Computed values

trigonal BaSrZn2SnSi (space group P3m1)
functional: r2SCAN
remark: metallic, and in good metals electrons carry most of the heat
electronic contribution to the thermal conductivity (WF law, PBEsol, 300 K): 11 W/(m·K)
Pugh ratio (K/G): 1.42
v_l: 4.20 km/s
shear-wave speed c_s: 2.53 km/s
average sound velocity: 2.80 km/s
Θ_D: 275 K
glass limit of κ_lat: 0.56 W/(m·K)

hexagonal TmCd2 (space group P6/mmm)
functional: r2SCAN
remark: metallic, and in good metals electrons carry most of the heat
electronic contribution to the thermal conductivity at 300 K (Wiedemann–Franz law): 31 W/(m·K)
Pugh ratio (K/G): 1.79
v_l: 3.49 km/s
shear-wave speed c_s: 1.97 km/s
average sound velocity: 2.19 km/s
Θ_D: 228 K
glass limit of κ_lat: 0.51 W/(m·K)